Relaxed structures from a DFT study of interstitial H near the interface of Al2O3 on cation-terminated In0.5Ga0.5As(001)

They can include metastable forms and reference structures, such as a clean host or a free molecule. Learned potentials proposed many of the starting structures, and made any amorphous part.

A periodic cell (Al58As48Ga28H3In28O98, charge -1), relaxed in r2SCAN:
263
Lattice="11.849 0 0 0 11.7451 0 0.4268 0.5867 31.418" pbc="T T T"
In 6.537 5.632 0.015
In 0.485 0.118 0.056
Ga 9.109 3.14 0.101
O 7.869 10.577 0.144
Ga 2.672 3.315 0.249
In 11.444 6.602 0.269
In 6.142 0.062 0.471
Ga 2.928 9.166 0.858
Ga 8.982 9.27 0.854
As 4.4 4.745 1.525
As 7.666 1.813 1.664
As 10.273 4.714 1.669
As 1.697 1.666 1.834
As 1.563 7.466 1.832
As 7.545 7.462 1.756
As 10.563 10.778 1.881
As 4.435 10.626 2.019
In 0.065 3.218 3.128
In 5.941 3.27 3.085
Ga 9.04 0.363 3.228
Ga 3.122 6.084 3.197
Ga 8.9 6.073 3.253
In 6.016 8.96 3.294
In 0.097 9.115 3.318
Ga 3.021 0.346 3.406
As 1.708 4.634 4.641
As 7.655 10.539 4.632
As 4.481 1.796 4.726
As 10.327 1.835 4.722
As 7.54 4.627 4.704
As 4.353 7.589 4.743
As 10.316 7.57 4.683
As 1.7 10.543 4.802
In 6.054 0.24 6.145
In 0.113 6.122 6.129
Ga 8.976 9.071 6.142
In 11.905 0.307 6.177
Ga 3.056 3.214 6.168
Ga 8.94 3.223 6.195
In 5.994 6.133 6.185
Ga 3.044 9.077 6.24
As 1.688 1.752 7.638
As 10.342 4.679 7.626
As 7.601 7.627 7.628
As 10.323 10.54 7.623
As 4.438 10.551 7.649
As 7.608 1.723 7.654
As 4.401 4.667 7.653
As 1.669 7.594 7.654
Ga 3.052 0.273 9.099
Ga 8.974 0.252 9.113
In 6.006 3.199 9.122
In 11.923 3.202 9.121
Ga 3.042 6.13 9.108
Ga 8.982 6.156 9.083
In 6.005 9.071 9.138
In 11.905 9.07 9.109
As 1.662 10.55 10.548
As 4.406 1.733 10.581
As 10.341 1.71 10.588
As 1.662 4.7 10.574
As 7.62 4.697 10.555
As 4.417 7.562 10.584
As 10.338 7.58 10.589
As 7.615 10.536 10.588
Ga 3.028 3.226 12.01
Ga 8.983 3.228 12.021
Ga 2.999 9.035 11.98
Ga 8.958 9.034 12.045
In 11.934 0.242 12.087
In 6.047 0.299 12.054
In 6.046 6.134 12.097
In 11.938 6.136 12.111
As 4.393 10.491 13.363
As 1.648 1.817 13.486
As 7.623 1.821 13.505
As 4.413 4.641 13.502
As 10.312 10.475 13.506
As 10.354 4.63 13.557
As 1.664 7.644 13.566
As 7.652 7.583 13.588
Ga 3.073 12.015 14.744
Ga 8.985 0.289 14.895
In 5.986 9.132 14.921
Ga 3.062 6.121 14.95
In 5.955 3.182 15.054
In 11.918 3.201 15.128
Ga 9.017 6.055 15.085
In 11.789 8.975 15.094
As 1.607 10.692 16.191
As 4.495 1.425 16.349
As 7.466 10.765 16.299
As 4.518 7.542 16.399
As 10.362 1.557 16.512
As 7.639 4.551 16.547
As 1.767 4.698 16.483
As 10.355 7.433 16.705
Ga 2.917 9.053 17.393
Ga 3.046 2.87 17.612
Ga 8.738 9.132 17.553
In 6.474 6.486 17.852
In 0.432 0.441 18.03
Ga 8.859 2.796 18.018
O 1.556 7.98 18.123
In 0.498 6.185 18.302
In 6.095 12.056 18.321
O 7.344 8.243 18.424
O 1.589 2.113 18.568
O 4.299 3.29 18.927
O 7.836 1.488 18.95
H 9.639 3.683 19.023
O 2.795 10.037 19.058
O 8.82 10.188 19.1
O 3.366 6.011 19.482
O 4.339 0.699 19.618
Al 1.386 8.957 19.568
O 5.673 10.21 19.581
O 0.722 4.616 19.753
Al 4.544 4.794 19.752
O 6.072 5.689 19.753
O 11.558 9.336 19.79
Al 7.247 9.324 19.957
O 11.692 11.773 19.971
Al 1.144 2.946 20.062
Al 10.238 10.633 20.115
Al 4.038 10.775 20.12
O 11.855 6.97 20.458
Al 4.372 2.243 20.583
Al 8.03 1.502 20.775
O 11.469 2.507 20.835
O 6.272 2.254 20.904
O 2.333 8.319 20.925
Al 3.135 6.796 20.978
O 7.369 7.837 21.048
O 9.595 0.5 21.127
O 2.581 2.916 21.083
Al 0.488 5.512 21.242
Al 6.23 6.57 21.314
Al 11.058 8.34 21.337
O 4.701 4.031 21.367
O 9.742 9.553 21.418
H 7.431 10.028 21.421
O 8.592 3.12 21.523
Al 11.443 0.847 21.636
O 3.22 10.627 21.785
Al 6.761 3.676 21.932
Al 10.321 3.304 21.966
O 2.15 5.659 21.983
O 4.593 6.889 21.959
O 7.388 12.116 22.043
O 4.301 1.223 22.197
O 10.988 4.929 22.232
O 1.27 0.93 22.403
Al 3.094 4.075 22.422
O 6.929 5.383 22.406
Al 8.451 8.635 22.369
Al 2.212 9.245 22.446
O 9.925 7.427 22.467
O 0.408 9.053 22.513
Al 5.967 1.152 22.67
Al 9 11.536 22.822
Al 2.884 12.09 22.838
O 10.901 11.479 23.056
O 11.044 2.356 23.28
O 6.518 2.742 23.411
Al 10.299 6.072 23.476
O 1.643 3.753 23.614
O 2.941 8.104 23.617
O 4.184 4.744 23.706
O 8.621 10.002 23.666
Al 1.066 2.073 23.795
Al 3.861 6.555 23.78
O 7.63 7.734 23.797
Al 11.843 10.229 23.792
O 8.879 1.201 24.003
Al 7.295 6.033 24.044
O 1.846 10.345 24.053
O 8.983 5.205 24.246
O 6.166 0.508 24.431
O 2.827 1.273 24.382
O 11.79 6.373 24.432
Al 7.362 1.801 24.625
Al 1.22 5.121 24.721
O 5.333 6.823 24.71
Al 10.355 1.701 24.921
Al 8.235 8.956 25.047
Al 2.45 8.985 25.076
Al 5.088 4.625 25.229
O 2.665 5.957 25.25
O 11.076 9.565 25.231
O 12.131 1.485 25.257
O 6.84 4.818 25.268
O 6.395 9.568 25.392
O 9.515 7.574 25.539
Al 8.565 4.166 25.71
Al 11.447 7.777 25.684
O 10.264 3.375 25.804
Al 3.732 1.453 25.893
Al 5.445 8.172 25.864
Al 6.113 11.236 25.879
O 4.67 3.016 25.978
O 7.852 2.545 26.1
O 1.293 8.323 26.201
O 3.775 8.763 26.203
O 9.796 0.515 26.309
O 1.07 4.321 26.312
O 4.607 11.802 26.586
O 8.634 9.706 26.675
Al 10.327 10.511 26.682
Al 0.781 1.062 26.854
O 4.572 5.36 26.892
Al 2.659 5.12 27.007
O 11.179 6.586 27.047
Al 9.414 6.666 27.042
O 2.436 1.499 27.142
Al 11.457 3.678 27.094
O 6.6 7.486 27.076
O 12.143 11.185 27.059
O 6.984 12.061 27.234
O 8.762 5.058 27.262
Al 8.494 1.29 27.381
Al 2.64 8.106 27.58
Al 4.894 3.671 27.737
O 11.596 2.087 27.89
O 1.958 6.464 27.98
Al 7.664 8.852 28.01
Al 5.631 6.34 28.111
O 3.14 3.827 28.213
O 10.852 9.467 28.212
Al 12.147 6.222 28.44
O 4.197 7.568 28.404
O 6.091 9.72 28.448
Al 5.439 12.118 28.368
O 4.949 2.108 28.493
O 6.305 4.622 28.476
O 8.895 7.475 28.456
O 8.858 2.681 28.555
Al 0.395 10.427 28.615
Al 8.052 4.232 28.718
O 11.779 4.513 28.693
O 1.993 9.534 28.684
Al 3.116 1.973 28.77
O 9.249 12.068 28.854
Al 10.573 1.434 29.23
O 3.737 11.92 29.176
Al 5.223 8.569 29.426
Al 10.016 8.485 29.453
O 8.463 9.509 29.511
O 6.208 7.113 29.746
O 11.469 7.199 29.675
O 11.777 11.785 29.718
Al 3.05 10.479 29.765
Al 8.084 11.159 29.795
O 1.753 2.152 29.934
O 6.53 12.032 29.851
Al 0.66 3.55 30.023
O 8.347 4.756 30.441
O 10.917 2.69 30.582
O 4.205 9.382 30.587
H 4.149 3.265 30.702
O 1.503 4.664 31.082
O 10.462 8.801 31.186
O 2.151 10.772 31.25

A periodic cell (Al58As48Ga28H3In28O98, charge -1), relaxed in r2SCAN:
263
Lattice="11.849 0 0 0 11.7451 0 0.4268 0.5867 31.418" pbc="T T T"
In 0.436 0.128 0.033
O 7.626 10.382 0.045
Ga 9.097 3.116 0.132
In 6.546 5.565 0.06
Ga 2.604 3.327 0.252
In 11.559 6.46 0.29
In 6.13 0.068 0.412
Ga 8.91 9.19 0.661
Ga 2.928 9.214 0.854
As 4.368 4.722 1.532
As 7.64 1.786 1.663
As 10.258 4.683 1.699
As 7.537 7.425 1.745
As 1.655 1.659 1.824
As 1.595 7.483 1.831
As 10.451 10.742 1.769
As 4.435 10.665 2.019
In 5.912 3.244 3.083
Ga 9.019 0.331 3.202
In 11.89 3.194 3.153
Ga 3.125 6.096 3.202
In 6.008 8.958 3.249
In 11.877 9.127 3.229
Ga 8.887 6.065 3.254
Ga 2.993 0.348 3.398
As 1.694 4.635 4.635
As 7.634 10.525 4.622
As 4.448 1.79 4.733
As 10.298 1.8 4.719
As 7.518 4.611 4.695
As 4.357 7.599 4.737
As 10.304 7.574 4.665
As 1.647 10.528 4.756
In 6.032 0.228 6.13
In 0.095 6.124 6.112
Ga 8.96 9.065 6.128
In 11.887 0.288 6.169
Ga 3.034 3.219 6.167
Ga 8.915 3.205 6.183
In 5.982 6.127 6.175
Ga 3.009 9.076 6.204
As 1.665 1.746 7.63
As 7.583 1.713 7.649
As 10.32 4.675 7.609
As 1.648 7.594 7.642
As 7.587 7.62 7.621
As 4.403 10.546 7.63
As 10.301 10.533 7.623
As 4.383 4.67 7.652
Ga 8.953 0.249 9.106
Ga 3.03 0.27 9.089
In 5.987 3.197 9.113
In 11.901 3.202 9.105
Ga 3.02 6.134 9.1
Ga 8.965 6.149 9.074
In 5.98 9.07 9.113
In 11.888 9.066 9.101
As 1.64 10.55 10.547
As 4.385 1.732 10.574
As 10.321 1.713 10.581
As 1.639 4.699 10.567
As 7.603 4.692 10.555
As 4.395 7.569 10.576
As 10.319 7.577 10.585
As 7.588 10.531 10.578
In 6.027 0.3 12.044
Ga 3.006 3.224 12
Ga 8.97 3.227 12.019
Ga 2.982 9.039 11.976
Ga 8.937 9.036 12.032
In 11.914 0.249 12.081
In 6.021 6.137 12.08
In 11.916 6.136 12.105
As 4.37 10.502 13.365
As 1.63 1.82 13.488
As 7.612 1.813 13.502
As 4.39 4.644 13.492
As 10.288 10.48 13.502
As 10.337 4.631 13.566
As 1.646 7.645 13.562
As 7.627 7.585 13.578
Ga 3.049 0.274 14.755
Ga 8.972 0.288 14.906
Ga 3.03 6.109 14.944
In 5.971 9.144 14.905
In 5.946 3.19 15.028
In 11.915 3.21 15.135
Ga 8.988 6.066 15.074
In 11.781 8.993 15.081
As 1.584 10.706 16.211
As 4.481 1.457 16.34
As 7.432 10.776 16.319
As 4.489 7.551 16.374
As 10.356 1.565 16.521
As 7.621 4.545 16.541
As 1.756 4.705 16.51
As 10.347 7.439 16.685
Ga 2.884 9.039 17.386
Ga 8.738 9.129 17.511
Ga 3.076 2.901 17.655
In 6.4 6.452 17.82
Ga 8.86 2.812 18.023
In 0.426 0.477 18.062
O 1.497 7.996 18.119
In 6.057 0.4 18.327
In 0.455 6.185 18.322
O 7.365 8.175 18.409
O 1.625 2.118 18.599
O 7.831 1.503 18.945
O 4.355 3.3 18.954
H 9.636 3.714 19.019
O 2.824 9.995 19.053
O 8.746 10.19 19.119
O 3.423 6 19.493
O 4.303 0.693 19.601
Al 1.349 8.993 19.555
O 5.732 10.271 19.679
O 0.768 4.617 19.766
Al 4.612 4.799 19.798
O 6.103 5.803 19.803
Al 7.227 9.316 19.782
O 11.494 9.328 19.809
O 11.694 11.755 19.993
Al 1.185 2.95 20.095
Al 10.199 10.661 20.148
Al 4.015 10.78 20.157
O 11.72 6.907 20.418
Al 4.358 2.186 20.65
Al 8.021 1.463 20.775
O 11.494 2.503 20.822
O 6.271 2.163 20.932
O 2.212 8.253 20.904
Al 3.128 6.798 20.97
O 9.584 0.489 21.107
O 2.638 2.942 21.104
Al 0.476 5.509 21.246
O 7.201 8.215 21.209
Al 10.98 8.304 21.29
O 4.794 4.008 21.394
Al 6.223 6.707 21.365
O 9.584 9.514 21.383
O 8.583 3.091 21.507
Al 11.503 0.862 21.689
O 3.132 10.55 21.715
Al 6.715 3.676 21.92
Al 10.323 3.285 21.955
O 2.147 5.666 21.975
O 4.574 6.946 21.967
O 7.366 11.916 21.962
O 4.3 1.087 22.223
O 11.005 4.907 22.265
O 1.333 0.903 22.428
O 6.964 5.436 22.362
Al 2.116 9.206 22.418
Al 3.108 4.097 22.452
O 9.886 7.364 22.451
Al 8.51 8.553 22.507
O 12.149 8.965 22.499
Al 5.982 1.057 22.655
Al 9 11.509 22.82
O 10.866 11.428 23.006
Al 2.93 11.861 23.047
O 11.051 2.284 23.23
O 6.538 2.699 23.376
Al 10.344 6.067 23.525
O 1.653 3.759 23.61
O 2.934 8.172 23.62
O 4.203 4.809 23.683
O 8.626 9.958 23.681
Al 1.158 2.042 23.804
Al 3.832 6.629 23.803
Al 11.778 10.18 23.758
O 7.631 7.697 23.861
O 1.699 10.418 23.913
O 8.875 1.179 23.971
Al 7.377 5.978 24.027
O 9.021 5.155 24.226
H 3.922 10.636 24.297
O 6.215 0.489 24.413
O 2.818 1.349 24.42
O 11.858 6.4 24.417
Al 7.371 1.798 24.617
Al 1.247 5.115 24.719
O 5.318 6.811 24.752
Al 10.37 1.68 24.896
Al 2.745 9.343 24.992
Al 8.288 8.94 25.128
Al 5.09 4.772 25.235
O 2.694 5.95 25.25
O 11.087 9.559 25.244
O 12.14 1.504 25.252
O 6.867 4.821 25.264
O 9.563 7.531 25.495
O 6.488 9.58 25.46
Al 8.596 4.142 25.712
Al 11.664 7.847 25.676
O 10.288 3.359 25.764
Al 6.037 11.243 25.847
Al 3.715 1.566 25.913
Al 5.54 8.169 25.881
O 4.645 3.141 25.982
O 7.868 2.53 26.094
O 1.493 8.503 26.091
O 3.927 8.82 26.228
O 9.801 0.49 26.289
O 1.076 4.355 26.32
O 4.6 11.925 26.62
O 8.738 9.65 26.746
Al 10.392 10.502 26.718
Al 0.778 1.106 26.862
O 4.607 5.468 26.936
Al 2.691 5.185 26.991
Al 9.556 6.649 27.007
O 11.323 6.673 27.019
Al 11.459 3.68 27.08
O 6.69 7.525 27.134
O 12.167 11.221 27.058
O 2.419 1.596 27.165
O 8.87 5.041 27.247
O 6.951 12.049 27.208
Al 8.482 1.236 27.37
Al 2.737 8.212 27.515
Al 4.905 3.785 27.733
O 11.562 2.099 27.895
O 2.051 6.562 27.936
Al 7.873 8.742 28.102
O 3.143 3.927 28.224
Al 5.683 6.405 28.161
O 11.003 9.412 28.201
Al 5.423 0.561 28.34
Al 0.412 6.238 28.415
O 4.304 7.707 28.436
O 4.936 2.245 28.504
O 8.892 2.652 28.539
O 6.37 4.672 28.453
O 9.065 7.386 28.478
Al 0.468 10.463 28.612
Al 8.108 4.231 28.708
O 11.789 4.547 28.664
O 2.086 9.621 28.658
Al 3.1 2.084 28.786
O 6.464 9.738 28.767
O 9.152 12.005 28.842
Al 10.468 1.427 29.204
O 3.748 12.028 29.18
Al 10.218 8.418 29.477
Al 5.342 8.617 29.525
O 8.74 9.445 29.566
Al 7.869 10.973 29.647
O 11.631 7.175 29.693
O 11.746 11.805 29.694
O 6.254 7.105 29.809
Al 3.111 10.56 29.762
O 6.495 12.159 29.794
O 1.729 2.213 29.942
Al 0.596 3.571 30.018
O 8.36 4.724 30.448
O 10.876 2.692 30.572
O 4.276 9.483 30.603
H 4.085 3.316 30.686
O 1.433 4.709 31.083
O 10.576 8.688 31.247
O 2.165 10.817 31.229

A periodic cell (Al58As48Ga28H3In28O98, charge -1), relaxed in r2SCAN:
263
Lattice="11.849 0 0 0 11.7451 0 0.4268 0.5867 31.418" pbc="T T T"
In 0.487 0.133 0.036
In 6.547 5.623 0.014
Ga 9.11 3.146 0.1
O 7.85 10.558 0.115
Ga 2.648 3.335 0.234
In 11.48 6.569 0.269
In 6.15 0.063 0.452
Ga 2.927 9.181 0.84
Ga 8.98 9.26 0.817
As 4.394 4.749 1.519
As 7.662 1.815 1.657
As 10.268 4.715 1.675
As 7.543 7.465 1.747
As 1.688 1.677 1.824
As 1.573 7.478 1.83
As 10.55 10.783 1.855
As 4.434 10.64 2.007
In 0.056 3.218 3.129
In 5.933 3.271 3.074
Ga 9.035 0.362 3.215
Ga 3.124 6.093 3.192
Ga 8.894 6.081 3.247
In 6.01 8.966 3.276
In 0.084 9.125 3.295
Ga 3.017 0.355 3.392
As 1.702 4.64 4.634
As 7.647 10.542 4.623
As 4.472 1.803 4.721
As 10.317 1.833 4.718
As 7.531 4.63 4.695
As 4.351 7.598 4.739
As 10.311 7.579 4.674
As 1.69 10.549 4.786
In 6.044 0.243 6.133
In 0.103 6.127 6.117
Ga 8.967 9.075 6.132
In 11.897 0.306 6.168
Ga 3.046 3.22 6.16
Ga 8.929 3.225 6.185
In 5.986 6.135 6.176
Ga 3.032 9.084 6.226
As 7.596 1.726 7.647
As 1.677 1.755 7.631
As 4.39 4.673 7.648
As 10.33 4.685 7.617
As 1.657 7.6 7.645
As 7.592 7.629 7.621
As 10.312 10.544 7.618
As 4.425 10.557 7.64
Ga 3.038 0.275 9.091
Ga 8.961 0.256 9.104
In 5.994 3.201 9.112
In 11.91 3.206 9.109
Ga 3.026 6.135 9.099
Ga 8.969 6.157 9.075
In 5.992 9.074 9.122
In 11.893 9.072 9.1
As 1.645 10.554 10.544
As 4.391 1.736 10.573
As 10.328 1.716 10.58
As 1.645 4.703 10.568
As 7.607 4.697 10.552
As 4.4 7.57 10.573
As 10.324 7.583 10.583
As 7.599 10.538 10.578
In 6.03 0.3 12.043
Ga 3.009 3.225 12
Ga 8.972 3.229 12.017
Ga 2.983 9.038 11.972
Ga 8.942 9.038 12.033
In 11.916 0.248 12.081
In 6.023 6.136 12.08
In 11.917 6.136 12.104
As 4.37 10.5 13.358
As 1.631 1.82 13.485
As 7.613 1.814 13.498
As 4.393 4.643 13.489
As 10.291 10.48 13.5
As 10.338 4.631 13.562
As 1.647 7.644 13.558
As 7.629 7.585 13.572
Ga 3.047 12.015 14.749
Ga 8.968 0.286 14.902
Ga 3.028 6.105 14.939
In 5.968 9.139 14.9
In 5.945 3.186 15.027
In 11.91 3.204 15.133
Ga 8.988 6.064 15.07
In 11.779 8.988 15.079
As 1.583 10.7 16.203
As 4.477 1.452 16.333
As 7.425 10.774 16.309
As 4.487 7.544 16.367
As 10.35 1.558 16.518
As 7.623 4.539 16.536
As 1.754 4.698 16.502
As 10.344 7.433 16.679
Ga 2.881 9.03 17.377
Ga 8.73 9.123 17.497
Ga 3.067 2.889 17.649
In 6.394 6.438 17.816
Ga 8.851 2.801 18.023
In 0.418 0.461 18.057
O 1.489 7.988 18.102
In 6.043 0.391 18.323
In 0.456 6.173 18.315
O 7.357 8.166 18.392
O 1.613 2.106 18.586
O 7.815 1.495 18.937
O 4.343 3.287 18.947
H 9.625 3.702 19.02
O 2.816 9.983 19.043
O 8.732 10.186 19.101
O 3.397 5.981 19.484
Al 1.339 8.984 19.54
O 4.288 0.681 19.596
O 5.722 10.263 19.667
O 0.75 4.597 19.754
Al 4.592 4.786 19.792
O 6.082 5.791 19.794
Al 7.216 9.305 19.767
O 11.483 9.316 19.788
O 11.683 11.741 19.988
Al 1.172 2.933 20.085
Al 10.185 10.651 20.136
Al 4.002 10.767 20.153
O 11.704 6.887 20.398
Al 4.346 2.169 20.649
Al 7.999 1.454 20.769
O 11.483 2.485 20.814
O 6.253 2.158 20.923
O 2.191 8.235 20.89
Al 3.104 6.779 20.963
O 9.563 0.475 21.094
O 2.621 2.918 21.096
Al 0.453 5.49 21.234
O 7.181 8.201 21.19
Al 10.964 8.286 21.268
O 4.769 3.995 21.389
Al 6.201 6.695 21.357
O 9.568 9.489 21.352
O 8.566 3.078 21.503
Al 11.499 0.847 21.685
O 3.112 10.528 21.704
Al 10.307 3.264 21.943
Al 6.695 3.664 21.919
O 2.122 5.645 21.965
O 4.55 6.921 21.957
O 7.347 11.911 21.96
O 4.289 1.064 22.221
O 10.979 4.889 22.25
O 1.326 0.88 22.43
Al 3.085 4.078 22.442
O 6.934 5.424 22.358
O 9.872 7.348 22.43
Al 2.094 9.186 22.405
Al 8.497 8.538 22.481
O 12.126 8.949 22.483
Al 5.965 1.037 22.67
Al 8.983 11.511 22.81
O 10.848 11.415 22.988
Al 2.928 11.825 23.054
O 11.038 2.271 23.22
O 6.514 2.684 23.375
Al 10.311 6.047 23.505
O 1.638 3.741 23.605
O 2.906 8.143 23.605
O 8.612 9.952 23.649
O 4.178 4.775 23.685
Al 11.75 10.162 23.743
Al 1.162 2.021 23.802
Al 3.814 6.601 23.805
O 7.621 7.692 23.833
O 1.67 10.388 23.908
O 8.863 1.18 23.963
Al 7.308 5.986 24.031
O 8.979 5.167 24.223
H 3.892 10.626 24.256
O 6.213 0.475 24.431
O 2.811 1.315 24.426
O 11.819 6.374 24.415
Al 7.359 1.795 24.619
Al 1.228 5.104 24.711
O 5.323 6.802 24.708
Al 10.361 1.689 24.885
Al 2.696 9.302 24.98
Al 8.262 8.939 25.093
O 12.13 1.501 25.245
Al 5.071 4.681 25.223
O 2.671 5.943 25.244
O 11.056 9.561 25.235
O 6.837 4.793 25.253
O 6.466 9.557 25.419
O 9.539 7.549 25.483
Al 8.579 4.155 25.703
Al 11.598 7.828 25.659
O 10.277 3.37 25.762
Al 3.731 1.486 25.914
Al 5.505 8.158 25.851
Al 6.078 11.218 25.873
O 4.663 3.056 25.976
O 7.868 2.538 26.086
O 1.439 8.47 26.079
O 3.88 8.777 26.206
O 9.796 0.508 26.277
O 1.071 4.331 26.309
O 4.619 11.855 26.631
O 8.686 9.681 26.704
Al 10.353 10.514 26.697
Al 0.783 1.087 26.844
O 4.582 5.393 26.897
Al 2.668 5.146 26.997
Al 9.482 6.686 27.007
O 11.254 6.677 27.024
Al 11.453 3.684 27.072
O 6.646 7.471 27.074
O 12.143 11.21 27.052
O 2.433 1.525 27.166
O 8.83 5.064 27.239
O 6.988 12.054 27.222
Al 8.499 1.274 27.36
Al 2.685 8.157 27.486
Al 4.904 3.71 27.727
O 11.591 2.104 27.881
O 1.981 6.521 27.925
Al 7.714 8.819 28.033
Al 5.647 6.36 28.113
O 3.146 3.865 28.214
O 10.904 9.471 28.224
O 6.341 4.642 28.448
Al 12.19 6.251 28.422
O 8.957 7.456 28.447
O 4.222 7.588 28.402
Al 5.45 12.186 28.36
O 4.959 2.162 28.504
O 8.883 2.679 28.535
O 6.174 9.703 28.498
O 2.036 9.582 28.648
Al 0.432 10.454 28.607
Al 8.086 4.245 28.696
O 11.782 4.545 28.665
Al 3.121 2.015 28.782
O 9.247 12.057 28.832
Al 10.551 1.454 29.211
O 3.758 11.971 29.201
Al 5.243 8.574 29.435
Al 10.072 8.475 29.455
O 8.527 9.489 29.524
O 11.515 7.198 29.679
Al 3.078 10.508 29.749
O 11.78 11.813 29.704
O 6.225 7.112 29.752
Al 8.067 11.132 29.756
O 6.542 12.063 29.832
O 1.752 2.193 29.939
Al 0.643 3.578 30.005
O 8.36 4.757 30.43
O 10.909 2.712 30.568
O 4.224 9.408 30.583
H 4.134 3.299 30.691
O 1.48 4.7 31.07
O 10.492 8.775 31.201
O 2.154 10.785 31.23
